Simulation summary

ωB97X-V predicts that the first-order saddle point on the gas-phase protolysis pathway from RuF5 + H2O2 to Ru(OOH)F4 + HF (quartet spin surface) has an absolute frequency of the imaginary mode of 173 1/cm, a Hirshfeld charge of the first reactant fragment of -0.25 e and a net spin population on the first reactant fragment of 2.01.
r2SCAN+rVV10 predicts that the band of the bend of OH bonded to Si (mixed with the bend of OH bonded to Ge; the highest in wavenumber of 3 such; one mode per cell) at the reacting site before the step Ge-O-H* + Hf(NMe2)4 → Ge-O-Hf(NMe2)3* + HNMe2 (earlier: GeCl4 binds at O-H and loses Cl as HCl, then H2O replaces the grafted group's Cl with OH, releasing HCl (three times)) on (101)-oriented alpha-cristobalite SiO2 with 4.9 Q3 Si-OH surface sites per nm² (cell covering 1.6 square nanometres) (remark: such values missed their lab check in r2SCAN+rVV10) has a harmonic frequency of 1053 1/cm and a harmonic band position after H → D exchange of 794 1/cm.
ωB97M-V/SMD//B3LYP-D4 predicts that the Si–O bond-breaking reaction of H3PO4 with the hafnium silicate cluster SiF3-OHf(OH)3 in water (explicit solvation by 3 further H2O, 1 mol dm⁻³ etchant, by an associative mechanism) (remark: this method missed its lab check; the metal has fewer neighbors than in many solids, so may react far more easily than its film; the metal may hold too few waters; forms with a further bridge, which can be much lower, were left out) has a gas-phase electronic energy component of the Gibbs free energy of activation at 25 °C of 235.8 kJ mol⁻¹, a solvation part of ΔG_act (continuum model, T = 25 °C) of -175.5 kJ mol⁻¹, a ZPE part of the Gibbs barrier (25 °C) of -5.3 kJ mol⁻¹, a thermal contribution to the activation enthalpy (excluding zero-point energy) at 25 °C of 0.5 kJ mol⁻¹ and a contribution of the entropy of activation to ΔG‡ at 25 °C (−TΔS‡) of -1.1 kJ mol⁻¹.
HSE06 hybrid DFT predicts that a Be dopant on an Al site in sapphire (Al2O3) (charge +1, spin 1, about C1 symmetry, nucleus: Al with 6 O at 1.83 to 1.99 Å, 1.87 Å from the atom with the most spin) (remark: the isotropic part lacks core polarization) has a principal ²⁷Al hyperfine coupling of smallest magnitude of -12.1 MHz, an intermediate-magnitude principal value of the ²⁷Al hyperfine tensor of -13.8 MHz and a ²⁷Al principal hyperfine constant Aii (largest in magnitude) of -14.4 MHz.
HSE06 (partly with r2SCAN force constants) + T-matrix and Boltzmann transport predicts that P on Be's site in wurtzite BeO (P63mc) (charge +1, no free-carrier scattering, 1e20 defects/cm³, 300 K, relaxation-time approximation) (remark: the same calculation in r2SCAN missed its lab check on dopants that give free carriers; the defect's scattering is probably a little low; from a small supercell, whose images affect the defect strongly) has a frequency below which phonons carry 50% of the heat of 10 THz and a phonon mean free path Λ corresponding to a normalized cumulative thermal conductivity of 50% of 29 nm.
r2SCAN meta-GGA gives a pair made of an O dopant on a P site and a N dopant on a P site in zincblende GaP (charge -1, C1 symmetry, local vibrational mode: the 5th highest of 5) (remark: the cell may be too small; may lie within the host's longitudinal optical band) a proportion of the vibrational mode's kinetic energy localised on the oxygen of the defect of 0.69, a proportion of the vibrational mode's kinetic energy localised on the nitrogen of the defect of 0.04, a fraction of the mode's kinetic energy on a Ga atom 1.95 Å from the defect's O atom of 0.02, a fraction of the mode's kinetic energy on a Ga atom 2.04 Å from the defect's O atom of 0.02 and an angle between ⟨100⟩ and the displacement of the defect O atom of 14 degrees.
HSE06 hybrid DFT predicts that an N vacancy with added H near the interface of SiO2 on GaN(1-100) (0.5 Å into the GaN from interface 1) (remark: one site in one model; the passivant doesn't stay bonded at the defect; not checked against measurements) has an Eb(H) at constant q = -1 (vs. free H atom, Eb > 0 means bound) of 2.18 eV.
r2SCAN meta-GGA predicts that diffusion of boron in bulk iridium (remark: this method missed its lab check) has a ΔEm, B interstitial of 2.40 eV.
RPBE//r2SCAN+rVV10 predicts that the etch step (*Ge)2GeH2 → the surface without it + GeH2(g) (GeH2 leaving; once the site has reacted with 1 H2) on hydrogen-terminated germanium (111) with one Ge-H bond per top-layer atom (computational cell spanning 1.25 nm² in the surface plane) (remark: r2SCAN+rVV10 missed its lab check on barriers; a lower path may exist; includes the relief of any strain from the step before; no saddle was found) has an activation energy Ea of 2.13 eV.
LC-ωPBE-D3(BJ)/SMD//B3LYP-D4 gives the aqueous cleavage of the Ge-Ge bond of GeH-Ge at a corner of a ten-atom cage cut from germanium and capped with H, as on a (111) face (a cluster model of germanium) by water (3 further explicit waters, in pure water, direct path with no adduct) (remark: this method missed its lab check; no saddle was found, so a constrained structure stands in for it) a G_rel of the first TS (Ge-O forming, Ge-Ge breaking) at 25 °C, referenced to the free reactants of 185.9 kJ mol⁻¹.
DFT (PBEsol) predicts that a (110) superlattice of perovskite SrTiO3 and SrHfO3 (2 and 2 cation planes in turn, stress-free, space group Pc, pseudocubic axes a ≤ b, single domain at 0 K and fixed strain) (remark: the same calculation in r2SCAN+rVV10 missed its lab check; the cell is polar, so this may be a frozen ferroelectric's response; omits the quantum motion that keeps real SrTiO3 non-polar) has a relative permittivity perpendicular to the layers, evaluated between ±1 MV/cm of 66.4, an induced polarization perpendicular to the layers at E = 1 MV/cm of 5.79 μC cm⁻² and a stored energy density at an out-of-plane field of 1 MV/cm of 2.88 J/cm³.
HSE06 on r2SCAN+rVV10 geometries gives 6.25 cat% Sr-doped polar orthorhombic HfO2 (Pca21) with charge-compensating vacancies on 3.12% of the oxygen sites and dopants sequentially filling neighboring cation layers perpendicular to the c axis (uniform P → −P switching, polar ↔ spacer layer conversion, unstressed Hf30Sr2O62 cell) (remark: not checked against measurements) a polarisation switching barrier of 88.3 meV per formula unit.
HISS gives aluminum on the gallium site near the Al2O3/GaN(0001) interface (0.8 Å into the GaN from interface 1, the Ga face, (0001), of GaN against Al2O3, at a site bonded to 3 N + 1 O, Fermi level at the VBM of GaN, against fcc Al and α-Ga) (remark: one site in one model; a hybrid's energy for a metal is a doubtful reference; not checked against measurements) a formation energy, charge state 0 of -2.07 eV.
r2SCAN ΔSCF on r2SCAN+rVV10 geometries gives a C atom (bonded to 3 H and F) of intact adsorbed CH3F on hydroxylated monoclinic HfO2(-111), with 2.3 terminal OH and 2.3 bridging OH per nm² (coverage 0.76 per nm²) (remark: not checked against measurements; less sure, as electrons probably drifted into a level that the hole pulls down) a C 1s core-electron binding energy shift (ΔCEBE) relative to C attached to 3 H and F in an isolated CH3F molecule of -1.08 eV and a final-state effect on the carbon 1s binding-energy shift relative to carbon bonded to 3 H and F in gas-phase CH3F of -1.53 eV.
r2SCAN+rVV10 gives a bilayer of GaSe-type GaInSe2 (Se-Ga-In-Se from the bottom) on GaSe-type GaInSe2 (Se-In-Ga-Se from the bottom) midway between AbbA BaaB and AbbA CbbC stacking (anion positions in capital letters, lowest atomic plane first) (remark: not checked against measurements) an energy relative to AbbA BaaB stacking of 16.06 meV per unit cell and a d_int (distance between the layers' facing atomic planes) of 3.364 Å.
HSE06-D3(BJ)//r2SCAN+rVV10 predicts that the reaction S (adatom) + Si (top layer) → S (top layer) + Si (adatom) (an adatom's exchange into the top layer) on clean Si(001)-2×1, strained by +3.0% in its plane (2.51 nm² cell) (remark: not checked against measurements; a bare dimer is flat rather than buckled in some state; on this stretched face a flat dimer may be lower) has a reaction energy (ΔE_rxn) of 1.45 eV and an E_rxn to the product, at the best site located of 0.96 eV.
PBEsol ΔSCF on r2SCAN+rVV10 geometries gives a Br atom (bonded to Hf, and to Ti of the surface; one of 4 alike) of intact adsorbed HfBr4 on hydroxylated anatase TiO2(001), with 4.7 terminal OH per nm² (coverage 0.78 per nm²) (remark: not checked against measurements; the real surface's full reconstruction is left out) a chemical shift ΔEb of the bromine 3d5/2 binding energy relative to bromine bonded to hafnium in HfBr4 vapour of -2.05 eV.
r2SCAN+rVV10 gives initially clean ZrN(100) after adsorption of 1.2 S atoms per nm² (simulation cell with a 0.84 nm² cross-section parallel to the surface) a q_S from Bader charge analysis, averaged over added S with 2 Zr in the first coordination shell of -1.16 e and a d(S-Zr), mean for added S bonded to 2 Zr of 2.569 Å.
HSE06 on r2SCAN geometries gives a Zn atom (bonded to 4 O; 2.63 Å from the defect) at interstitial H (charge +1; as a hydroxyl; nearest metals Ga at 2.4 Å, Zn at 2.6 Å, In at 3.0 Å, Ga at 3.1 Å and Zn at 3.3 Å) in amorphous InGaZnO_x (In/Ga/Zn molar ratio 1/3/2) (remark: such values missed their lab check; a learned potential made the glass) a ⁶⁷Zn quadrupolar coupling constant C_Q of 14.7 MHz.
binary-encounter-Bethe (BEB) theory on G0W0 levels//ωB97X-D3(BJ) gives gaseous AlBr3 (name: aluminium tribromide) (remark: not checked against measurements) a peak position of the electron-impact ionization cross section of 60 eV.
r2SCAN on HSE06 geometries gives an Ag dopant on a Si site in beta-Si3N4 (charge -1, spin 1, about Cs symmetry, nucleus: Si with 4 N at 1.64 to 1.75 Å, 3.0 Å from the atom with the most spin, mean of 2 alike) a net spin within the atom's Voronoi cell of 0.000 electrons.
harmonic transition-state theory on rev-vdW-DF2 predicts that the reaction CoH(PF3)4* → Co(PF3)4* + H* on Co/Si-terminated CoSi(100) precovered with 5.1 P per nm² (1.56 nm² cell) (remark: this method missed its lab check on clean surfaces' barriers) has a base-10 logarithm of the forward reaction rate constant in s⁻¹ at 200 °C of 3.5, a base-10 logarithm of the forward reaction rate constant in s⁻¹ at 300 °C of 5.1, a base-10 logarithm of the forward reaction rate constant in s⁻¹ at 400 °C of 6.2 and a log10 of the reactive uptake coefficient per gas-surface collision at T = 300 °C of -8.1.
binary-encounter-Bethe (BEB) theory on G0W0 levels//ωB97X-D3(BJ) gives gaseous Ru(C6H6)(cod) (name: (benzene)(1,5-cyclooctadiene)ruthenium) (remark: not checked against measurements) an electron-impact ionization rate constant (Maxwellian EEDF, Te = 2 eV) of 3.3e-15 m³/s, an electron-impact ionization rate constant (Maxwellian EEDF, Te = 3 eV) of 1.8e-14 m³/s, an electron-impact ionization rate constant (Maxwellian EEDF, Te = 5 eV) of 8.6e-14 m³/s and an electron-impact ionization rate constant (Maxwellian EEDF, Te = 10 eV) of 3.7e-13 m³/s.
r2SCAN meta-GGA predicts that brittle cleavage along a (111) sheet of Zn solutes occupying Rh lattice sites in Rh (Fm-3m, #225) (Zn coverage 4.0 atoms nm⁻² or 1 per 4 primitive 1×1 cells, no net cell charge, cleavage through a 2.19 Å interlayer gap) (remark: r2SCAN probably overstates the clean faces' magnetism) has a maximum local magnetic moment at a rigid opening of 2.2 Å of 0.40 Bohr magnetons and a largest magnetic moment on any atom after complete rigid separation of 0.40 Bohr magnetons.